DFT results

PBEsol gives the band of the bend of GeH bonded to three Ge (10 modes per cell) at the reacting site before the step Ge-H* + SiMe3(NMe2) → Ge-SiMe3* + HNMe2 on H-passivated Ge(111) surface with one H bonded to each top-layer Ge (lateral cell size 1.2 nm²) an intensity-weighted band centre (harmonic) of 540 cm^-1.
r2SCAN+rVV10 gives the band of the symmetric Si-Cl stretch of Cl bonded to Si (mixed with the skeletal bend at Si bonded to C, two Cl and O; one mode per cell) at the reacting site before the step O-H* + O-Si(nPr)Cl2* → (O)2Si(nPr)Cl* + HCl (earlier: Si(nPr)Cl3 binds at O-H and loses Cl as HCl) on SiO₂ (amorphous, surface OH: 4.1 nm⁻²) (lateral cell size 1.5 nm²) (remark: such values missed their lab check in r2SCAN+rVV10; one small patch, and a learned potential made the glass; less sure, as it couples to atoms that were held) a wave number (harmonic) of 507 cm^-1 and a harmonic frequency of the deuterated isotopologue (D replacing H) of 486 cm^-1.
r2SCAN+rVV10 gives the band of the O-H stretch of hydrogen-bonded OH bonded to Hf and In (one mode per cell) at the reacting site before the step O-HfCl3* + H2O → O-HfCl2(OH)* + HCl (earlier: HfCl4 binds at O-H and loses Cl as HCl) on InGaZnO₄ (amorphous, surface OH: 6.9 nm⁻²) (lateral cell size 1.2 nm²) (remark: such values missed their lab check in r2SCAN+rVV10; one small patch, and a learned potential made the glass; other bonds also changed, which the equation doesn't show) a wave number (harmonic) of 2596 cm^-1 and a harmonic frequency of the deuterated isotopologue (D replacing H) of 1899 cm^-1.
r2SCAN+rVV10 gives the band of the bend of CH bonded to two C and Ru (mixed with the C-C stretch of CH bonded to two C and Ru; the 2nd highest in wavenumber of 4 such; 2 modes per cell) at the reacting site after the step O-H* + Ru(EtCp)(dmpd) → O-Ru(EtCp)* + Hdmpd (dmpd = 2,4-dimethylpentadienyl) on hydroxylated monoclinic HfO₂(1̄11) with terminal and bridging OH densities of 2.3 and 2.3 nm⁻² respectively (lateral cell size 1.3 nm²) (remark: such values missed their lab check in r2SCAN+rVV10; the product may have lower forms) an intensity-weighted band centre (harmonic) of 1222 cm^-1.
HSE06-D3(BJ) predicts that the band of the skeletal bend at CH bonded to two C and Ru (mixed with the bend of CH bonded to two C and Ru; skeletal bend at Ru bonded to five C and N; the higher in wavenumber of 2 such; 2 modes per cell) at the reacting site after the step N-H* + RuCp2 → N-Ru(C5H5)* + CpH on β-Si₃N₄(0001) surface terminated with 6.0 NH₂ and 6.0 NH per nm² (lateral cell size 1.5 nm²) (remark: such values missed their lab check in r2SCAN+rVV10; the product may have lower forms) has an intensity-weighted band centre (harmonic) of 829 cm^-1.
r2SCAN+rVV10 predicts that the band of the bend of CH bonded to two C (mixed with the C-C stretch of CH bonded to two C; bend of CH bonded to two C and Si; the 4th highest in wavenumber of 7 such; one mode per cell) at the reacting site after the step Si-H* + CoCp2 → Si-C5H5* + CoH(C5H5) on Si(100)-(2×1)-H phase with all dimers doubly occupied as H–Si–Si–H (lateral cell size 1.2 nm²) (remark: the product may have lower forms) has a wave number (harmonic) of 978 cm^-1 and a harmonic frequency of the deuterated isotopologue (D replacing H) of 772 cm^-1.
rev-vdW-DF2 gives the band of the N-H stretch of hydrogen-bonded NH2 bonded to Ga (one mode per cell) at the reacting site after the step N-H* + SiMe3(NMe2) → N-SiMe3* + HNMe2 on (101̄0) face of GaN whose topmost Ga atoms each carry one NH₂ and whose topmost N atoms each carry one H (lateral cell size 1.0 nm²) (remark: the product may have lower forms) a wave number (harmonic) of 3275 cm^-1.
r2SCAN+rVV10 gives the band of the bend of CH bonded to two C and Ir (mixed with the C-C stretch of CH bonded to two C and Ir; the 4th highest in wavenumber of 5 such; 4 modes per cell) at the reacting site before the step C5H5* + H* → CpH (earlier: CpH dissociates at a bond to H) on uncovered (111) face of iridium (lateral cell size 1.0 nm²) (remark: such values missed their lab check in r2SCAN+rVV10) an intensity-weighted band centre (harmonic) of 946 cm^-1 and a harmonic frequency of the deuterated isotopologue (D replacing H) of 759 cm^-1.
r2SCAN+rVV10 gives the band of the skeletal bend at Si bonded to three C and three Ru (mixed with the symmetric Ru-Si stretch of Si bonded to three C and three Ru; Ru-C stretch of CH3 bonded to Ru and Si; one mode per cell) at the reacting site after the step SiHMe3 → SiMe3* + H* on uncovered (0001) face of ruthenium (lateral cell size 1.0 nm²) (remark: such values missed their lab check in r2SCAN+rVV10; the product may have lower forms) a wave number (harmonic) of 336 cm^-1 and a harmonic frequency of the deuterated isotopologue (D replacing H) of 296 cm^-1.
r2SCAN+rVV10 gives the band of the bend of NH bonded to Al and Si (one mode per cell) at the reacting site after the step N-H* + SiMe3(NMe2) → N-SiMe3* + HNMe2 on AlN(10-10), with one NH2 on each top Al and one H on each top N (0.9 nm² cell) (remark: the product may have lower forms) a wave number (harmonic) of 1185 cm^-1.
r2SCAN+rVV10 gives a gain peak (mostly the O-H stretch of hydrogen-bonded OH bonded to two Al) in the infrared difference spectrum (after less before, reacting groups only, field normal to the surface, 20 cm-1 line width) of the step O-H* + O-HfCl3* → (O)2HfCl2* + HCl (earlier: HfCl4 binds at O-H and loses Cl as HCl) on hydroxylated α-Al₂O₃(0001) slab bearing 15.3 bridging OH per square nanometer of surface (lateral cell size 1.4 nm²) (remark: such values missed their lab check in r2SCAN+rVV10; the product may have lower forms) a wave number (harmonic) of 3607 cm^-1.
rev-vdW-DF2 predicts that the band of the umbrella of CH3 bonded to Ga and Mo (one mode per cell) at the reacting site after the step GaMe3 → GaMe2* + Me* on uncovered (110) face of molybdenum (lateral cell size 1.1 nm²) (remark: such values missed their lab check in r2SCAN+rVV10; the product may have lower forms) has a wave number (harmonic) of 1163 cm^-1.
HSE06 at r2SCAN's lattice gives Cd_Ga–O_P in gallium phosphide (charge -2, Cs symmetry, local vibrational mode: the only one) a harmonic frequency calculated in the 64-atom host supercell with one k-point of 639 cm^-1.
r2SCAN+rVV10 predicts that the band of the C-O stretch of O bonded to C and W (mixed with the antisymmetric deformation of CH3 bonded to C; the higher in wavenumber of 2 such; one mode per cell) at the reacting site after the step Ru(dmbd)(CO)3 → Ru(dmbd)(CO)2* + CO* (dmbd = 2,3-dimethylbutadiene) on uncovered (110) face of tungsten (lateral cell size 1.1 nm²) (remark: such values missed their lab check in r2SCAN+rVV10; the product may have lower forms) has a wave number (harmonic) of 1446 cm^-1.
PBEsol gives the band of the bend of OH bonded to three La (the lower in wavenumber of 2 such; 5 modes per cell) at the reacting site after the step O-H* + MoO2Cl2 → O-MoO2Cl* + HCl on hydroxylated hexagonal La2O3(0001), with 10.0 OH per nm² (1.2 nm² cell) (remark: such values missed their lab check in r2SCAN+rVV10; one of several forms of this termination; the product may have lower forms) an intensity-weighted band centre (harmonic) of 523 cm^-1.